In<sub>3</sub>ScN<sub>4</sub> (indium scandium nitride) [#6] | PET-OMat-S (machine-learned potential) | VRH shear modulus G 52.32 GPa | aggregate Young's modulus Y (VRH) 137.5 GPa | Poisson's ratio (Voigt–Reuss–Hill average) 0.314 | polycrystalline longitudinal elastic wave velocity v<sub>l</sub> 5.725 km/s | speed of sound (shear waves, polycrystal) 2.982 km/s | θ<sub>D</sub> from the mean sound velocity 396.6 K